With PBEsol (partly with r²SCAN force constants) + T-matrix and Boltzmann transport, we obtain for beryllium replacing silicon in β-trisilicon tetranitride (direction-averaged, q = -2, n_def = 1e20 cm⁻³, carrier-phonon scattering not included) (remark: the same calculation in r2SCAN missed its lab check on dopants that give free carriers; the defect's scattering is probably a little low; the change in the bonds probably reaches beyond the atoms calculated; this method makes the pure crystal's conductivity far too high) an added thermal resistivity at 300 K of 1.5 m K/kW.